SnHg2Cu4GeSe8 (Amm2, no. 38), under +0.75% shear between [010] and [100] by MACE-MPA-0 (machine-learned potential) => E(ε) − E(0) 0.041 meV/atom, shearing stress 0.070 GPa
TiMo4Al (C2/m), -1.5% uniaxial strain along [001] by PET-OMat-S (machine-learned potential) => E(ε) − E(0) 2.651 meV/atom, axial stress under uniaxial loading (tensile positive) -3.628 GPa
TiZrO4 (P2_1, no. 4), under +3.38% shear between [010] and [001] by DFT (r2SCAN) => E(ε) − E(0) 3.182 meV/atom, shearing stress 2.893 GPa
CuScSeTe (R3m), -4.5% uniaxial strain along [11-20] by MACE-MPA-0 (machine-learned potential) => E(ε) − E(0) 5.852 meV/atom, axial stress under uniaxial loading (tensile positive) -1.456 GPa
PbGe3Si14C2 (Pm, no. 6), -2% isotropic strain within the (100) plane by PET-MAD-S 1.6 (machine-learned potential) => E(ε) − E(0) 8.915 meV/atom, average in-plane stress (tensile positive) -3.838 GPa
Y2SrBaO5 (P-1, no. 2), -0.75% isotropic strain within the (001) plane by DFT (r2SCAN) => E(ε) − E(0) 1.050 meV/atom, average in-plane stress (tensile positive) -1.198 GPa
Zr3TiO8 (I-42m), +1.6% biaxial strain in the (001) plane by DFT-PBEsol (remark: doubtful: two programs disagree under PBEsol) => E(ε) − E(0) 8.158 meV/atom
Mg4Ba4AsP3O2 (Amm2, no. 38), -1.5% isotropic strain within the (010) plane by DFT-PBEsol => E(ε) − E(0) 4.330 meV/atom, average in-plane stress (tensile positive) -2.061 GPa
Ni6Ti7 (R-3m, no. 166), -0.75% isotropic strain within the (0001) plane by MEAM (force field) => E(ε) − E(0) 1.499 meV/atom, average in-plane stress (tensile positive) -2.372 GPa
RuAl2 (I4/mmm), +2% uniaxial strain along [110] by AM05 => E(ε) − E(0) 5.116 meV/atom, axial stress under uniaxial loading (tensile positive) 5.974 GPa
Ag4PdCa5 (P4/mmm, no. 123), +0.5% [100] uniaxial strain by PET-OMAD-S (machine-learned potential) => E(ε) − E(0) 0.083 meV/atom, axial stress under uniaxial loading (tensile positive) 0.221 GPa
C13H11Br2N2Sb (Cm, no. 8), +0.8% isotropic strain within the (001) plane by DFT-PBEsol => E(ε) − E(0) 0.043 meV/atom, average in-plane stress (tensile positive) 0.063 GPa
ZnBeSeTe (Pmm2, no. 25), -2% isotropic strain within the (010) plane by MACE-MPA-0 (machine-learned potential) => E(ε) − E(0) 7.192 meV/atom, average in-plane stress (tensile positive) -2.488 GPa
wurtzstannite CdCu2GeS4, -1.6% [001] uniaxial strain by PET-OMAD-S (machine-learned potential) => E(ε) − E(0) 1.794 meV/atom, axial stress under uniaxial loading (tensile positive) -1.846 GPa
Al4CuCo3 (P2/m, no. 10), +1.2% [001] uniaxial strain by PET-OMat-S (machine-learned potential) => E(ε) − E(0) 1.130 meV/atom, axial stress under uniaxial loading (tensile positive) 2.491 GPa
VHfO4 (C2/m, no. 12), +0.8% isotropic strain within the (001) plane by PET-OMat-S (machine-learned potential) => E(ε) − E(0) 1.513 meV/atom, average in-plane stress (tensile positive) 2.242 GPa
CsGeTaS5 (P-1, no. 2), +3.6% isotropic strain within the (001) plane by DFT-PBEsol => E(ε) − E(0) 6.044 meV/atom, average in-plane stress (tensile positive) 1.109 GPa
InAlB2P4 (P3m1), -4.5% biaxial strain in the (0001) plane, other dimensions held by PET-MAD-S 1.6 (machine-learned potential) => E(ε) − E(0) 45.17 meV/atom, average in-plane stress (tensile positive) -10.17 GPa
Ga3AlP2As2 (Fmm2), +1% biaxial strain in the (100) plane by DFT-PBEsol => E(ε) − E(0) 1.949 meV/atom, average in-plane stress (tensile positive) 1.630 GPa
Ga5N4P (I-4m2, no. 119), biaxially strained by +1% in the (001) plane, cell otherwise fixed by GFN1-xTB (tight binding) => E(ε) − E(0) 1.831 meV/atom, average in-plane stress (tensile positive) 1.946 GPa
Ga4CaO7 (C2/c, no. 15), under +3% shear between [100] and [010] by DFT (r2SCAN) => E(ε) − E(0) 0.891 meV/atom, shearing stress 0.645 GPa
PbGeSeO6 (P312, no. 149), +0.75% [0001] uniaxial strain by MACE-MPA-0 (machine-learned potential) => E(ε) − E(0) 0.248 meV/atom, axial stress under uniaxial loading (tensile positive) 0.803 GPa
SnZrS2Se2, nanosheet, biaxially strained in plane by +0.5% by SevenNet-0 (machine-learned potential) => E(ε) − E(0) 0.350 meV/atom, average in-plane stress σ_2D (+ tensile, − compressive) 0.271 N/m
IrSbTe (P2_13, no. 198), +2% isotropic strain within the (111) plane by DFT (r2SCAN) (remark: doubtful: two programs disagree under PBEsol) => E(ε) − E(0) 13.67 meV/atom